{"formula": "rhombohedral Co2NiAl4", "sg": "R-3m, rhombohedral", "xc": "PBEsol", "second-order elastic constant C33 [GPa]": 266.0, "second-order elastic constant C44 [GPa]": 90.05, "polycrystalline Poisson's ratio ν (Hill average)": 0.248, "aggregate compressional wave velocity V_P [km/s]": 7.280, "isotropic aggregate V_S [km/s]": 4.216, "Debye temperature (elastic) [K]": 597.3}
{"formula": "hexagonal BaSrPt2Si2", "sg": "P-6m2, hexagonal", "xc": "PBEsol", "cell volume per atom [Å³ per atom]": 23.8}
{"formula": "tetragonal Li2ZnSiTe4", "sg": "I-4, tetragonal", "xc": "PBEsol", "second-order elastic constant C13 [GPa]": 27.09, "second-order elastic constant C33 [GPa]": 39.36, "second-order elastic constant C44 [GPa]": 18.11, "polycrystalline Poisson's ratio ν (Hill average)": 0.329, "aggregate compressional wave velocity V_P [km/s]": 3.220, "isotropic aggregate V_S [km/s]": 1.627}
{"formula": "Mn5Fe2Co3", "sg": "P4/mmm", "case": "-2% biaxial strain in the (100) plane", "xc": "SevenNet-l3i5 (machine-learned potential)", "total energy per atom referenced to zero strain [meV per atom]": -1.785, "average in-plane stress (tensile positive) [GPa]": 0.945}
{"formula": "monoclinic Tl2HfCl4Br2", "sg": "C2/m, monoclinic", "xc": "LDA", "remark": "doubtful: it includes the strain energy of another functional's geometry", "E_form [eV atom⁻¹]": -1.54}
{"formula": "cubic Mn3Si", "sg": "Pm-3m, cubic", "xc": "PBEsol+DMFT", "largest long-lived d-shell local moment in the paramagnetic state [μB]": 2.367, "maximum short-time (τ = 0) d-shell moment [μB]": 2.895}
{"formula": "monoclinic HfWO5", "sg": "Pm, monoclinic", "xc": "mBJ", "remark": "doubtful", "m_e* [m_0]": 1.40}
{"formula": "ScHSSe", "sg": "Cmc21", "case": "+2% biaxial strain in the (010) plane", "xc": "PET-MAD-S 1.6+D3(BJ) (machine-learned potential)", "total energy per atom referenced to zero strain [meV per atom]": 5.548, "average in-plane stress (tensile positive) [GPa]": 2.017}
{"formula": "orthorhombic Al4CO4", "sg": "Cmc21, orthorhombic", "case": "under uniaxial strain of +0.5% in the [001] direction", "xc": "HSE06@PBE", "calculated lowest direct band-gap energy E_dir [eV]": 5.269}
{"formula": "orthorhombic LaIrSn2", "sg": "Cmcm, orthorhombic", "xc": "optB86b-vdW", "density of states within about 0.2 eV of the Fermi energy [states/eV per atom]": 0.488}
{"formula": "orthorhombic VTiTaSi3", "sg": "Imm2, orthorhombic", "xc": "r2SCAN", "cell volume per atom [Å³ per atom]": 16.0}
{"formula": "VSn3Se8", "sg": "P-3m1", "case": "-0.75% biaxial strain in the (0001) plane", "xc": "PBEsol+DMFT", "largest long-lived d-shell local moment in the paramagnetic state [μB]": 1.379, "maximum short-time (τ = 0) d-shell moment [μB]": 2.130, "quasiparticle mass enhancement factor m*/m_b": 2.261}
{"formula": "trigonal Rh2Mg2Sn", "sg": "P-3m1, trigonal", "xc": "PBEsol", "softest optical mode frequency at q = 0 (negative if unstable) [1/cm]": 109.0}
{"formula": "hexagonal Hf3Zr3CoSb2", "sg": "P-62m, hexagonal", "xc": "r²SCAN+rVV10", "E_form [eV atom⁻¹]": -0.63}
{"formula": "orthorhombic Co3Fe", "sg": "Pmmn, orthorhombic", "xc": "EAM (force field)", "remark": "without LO-TO splitting", "maximum zone-center phonon frequency (no LO-TO splitting) [1/cm]": 310}
{"formula": "rhombohedral Li2SiTeO6", "sg": "R3, rhombohedral", "xc": "MS2", "hole conductivity effective mass (directional harmonic mean) [m_0]": 3.082}